Calculated properties

[r2SCAN with spin–orbit coupling] orthorhombic SrIr2B2 (#70) (remark: The undoped crystal's own electrons and holes change the coefficient by 10 μV/K or more up to 10²¹ per cm³ at 300 K, up to 10²¹ at 600 K and up to 10²¹ at 900 K, and the second set's often at heavier doping and lower temperature too. Those values hang on the overlap, and on giving electrons and holes the same relaxation time. r2SCAN can close a real gap. HSE06 gives these bands no gap): undoped conductivity over relaxation time (a, 300 K) = 93 ×10¹⁸ per Ω m s, undoped conductivity over relaxation time (a, 600 K) = 94 ×10¹⁸ per Ω m s, undoped conductivity over relaxation time (a, 900 K) = 98 ×10¹⁸ per Ω m s, undoped conductivity over relaxation time (b, 300 K) = 150 ×10¹⁸ per Ω m s, undoped conductivity over relaxation time (b, 600 K) = 150 ×10¹⁸ per Ω m s, undoped conductivity over relaxation time (b, 900 K) = 150 ×10¹⁸ per Ω m s
[HSE06 with spin–orbit coupling] monoclinic Hf2TiNi2Pd2As4 (#6): undoped conductivity over relaxation time (best conducting, 300 K) = 25 ×10¹⁸ per Ω m s, undoped conductivity over relaxation time (best conducting, 600 K) = 29 ×10¹⁸ per Ω m s, undoped conductivity over relaxation time (best conducting, 900 K) = 34 ×10¹⁸ per Ω m s, undoped conductivity over relaxation time (second, 300 K) = 14 ×10¹⁸ per Ω m s, undoped conductivity over relaxation time (second, 600 K) = 16 ×10¹⁸ per Ω m s, undoped conductivity over relaxation time (second, 900 K) = 20 ×10¹⁸ per Ω m s
[HSE06 with spin–orbit coupling] half-Heusler YAuPb: undoped conductivity over relaxation time (300 K) = 9.2 ×10¹⁸ per Ω m s, undoped conductivity over relaxation time (600 K) = 13 ×10¹⁸ per Ω m s, undoped conductivity over relaxation time (900 K) = 18 ×10¹⁸ per Ω m s
[r2SCAN with spin–orbit coupling] tetragonal Ag2ZnO4 (#88) (remark: The undoped crystal's own electrons and holes change the coefficient by 10 μV/K or more up to 10¹⁹ per cm³ at 900 K, and the second set's often at heavier doping and lower temperature too. Those values, of which some even have their sign reversed, hang on the gap, and on giving electrons and holes the same relaxation time. r2SCAN usually makes a gap too narrow. HSE06 gives these bands a gap of 2.18 eV): undoped conductivity over relaxation time (a, 600 K) = 0.0010 ×10¹⁸ per Ω m s, undoped conductivity over relaxation time (a, 900 K) = 0.042 ×10¹⁸ per Ω m s, undoped conductivity over relaxation time (c, 600 K) = 0.00077 ×10¹⁸ per Ω m s, undoped conductivity over relaxation time (c, 900 K) = 0.033 ×10¹⁸ per Ω m s
[HSE06 with spin–orbit coupling] tetragonal CdZnSe2 (#115): undoped conductivity over relaxation time (900 K) = 9.5e-05 ×10¹⁸ per Ω m s
[HSE06 with spin–orbit coupling] In2Te3 (Imm2): undoped conductivity over relaxation time (a, 600 K) = 0.0012 ×10¹⁸ per Ω m s, undoped conductivity over relaxation time (a, 900 K) = 0.039 ×10¹⁸ per Ω m s, undoped conductivity over relaxation time (b, 600 K) = 0.00057 ×10¹⁸ per Ω m s, undoped conductivity over relaxation time (b, 900 K) = 0.016 ×10¹⁸ per Ω m s, undoped conductivity over relaxation time (c, 600 K) = 0.00080 ×10¹⁸ per Ω m s, undoped conductivity over relaxation time (c, 900 K) = 0.025 ×10¹⁸ per Ω m s
[HSE06 with spin–orbit coupling] tetragonal HgAl2Te4 (#82): undoped conductivity over relaxation time (900 K) = 0.00018 ×10¹⁸ per Ω m s
[HSE06 with spin–orbit coupling] half-Heusler ScPdSb: undoped conductivity over relaxation time (300 K) = 0.0019 ×10¹⁸ per Ω m s, undoped conductivity over relaxation time (600 K) = 0.24 ×10¹⁸ per Ω m s, undoped conductivity over relaxation time (900 K) = 1.5 ×10¹⁸ per Ω m s
[HSE06 with spin–orbit coupling] orthorhombic LiBaGe2 (#62): undoped conductivity over relaxation time (c, 300 K) = 17 ×10¹⁸ per Ω m s, undoped conductivity over relaxation time (c, 600 K) = 18 ×10¹⁸ per Ω m s, undoped conductivity over relaxation time (c, 900 K) = 20 ×10¹⁸ per Ω m s
[r2SCAN with spin–orbit coupling] wurtzite-stannite Ag2HgSnS4 (remark: The undoped crystal's own electrons and holes change the coefficient by 10 μV/K or more up to 10¹⁹ per cm³ at 600 K and up to 10¹⁹ at 900 K, and the second set's often at heavier doping and lower temperature too. Those values, of which some even have their sign reversed, hang on the gap, and on giving electrons and holes the same relaxation time. r2SCAN usually makes a gap too narrow. HSE06 gives these bands a gap of 1.04 eV): undoped conductivity over relaxation time (300 K) = 0.00093 ×10¹⁸ per Ω m s, undoped conductivity over relaxation time (600 K) = 0.099 ×10¹⁸ per Ω m s, undoped conductivity over relaxation time (900 K) = 0.59 ×10¹⁸ per Ω m s
[r2SCAN with spin–orbit coupling] orthorhombic BaSr3Si2 (#26) (remark: The undoped crystal's own electrons and holes change the coefficient by 10 μV/K or more up to 10¹⁹ per cm³ at 600 K and up to 10²⁰ at 900 K, and the second set's often at heavier doping and lower temperature too. Those values, of which some even have their sign reversed, hang on the gap, and on giving electrons and holes the same relaxation time. r2SCAN usually makes a gap too narrow. HSE06 gives these bands a gap of 0.56 eV): undoped conductivity over relaxation time (300 K) = 0.0017 ×10¹⁸ per Ω m s, undoped conductivity over relaxation time (600 K) = 0.13 ×10¹⁸ per Ω m s, undoped conductivity over relaxation time (900 K) = 0.70 ×10¹⁸ per Ω m s
[r2SCAN with spin–orbit coupling] rhombohedral AlGeTe (#166) (remark: The undoped crystal's own electrons and holes change the coefficient by 10 μV/K or more up to 10¹⁸ per cm³ at 900 K, and the second set's often at heavier doping and lower temperature too. Those values hang on the gap, and on giving electrons and holes the same relaxation time. r2SCAN usually makes a gap too narrow. HSE06 gives these bands a gap of 1.20 eV): undoped conductivity over relaxation time (a, 600 K) = 0.0010 ×10¹⁸ per Ω m s, undoped conductivity over relaxation time (a, 900 K) = 0.027 ×10¹⁸ per Ω m s, undoped conductivity over relaxation time (c, 600 K) = 0.00064 ×10¹⁸ per Ω m s, undoped conductivity over relaxation time (c, 900 K) = 0.025 ×10¹⁸ per Ω m s